compound	symmetry	system	method	margin from the conduction edge up to the lowest empty d level by G0W0 from HSE06 [eV]
MgNi2O4	I41/amd	start: HSE06	spin-polarised G₀W₀@HSE06	0.00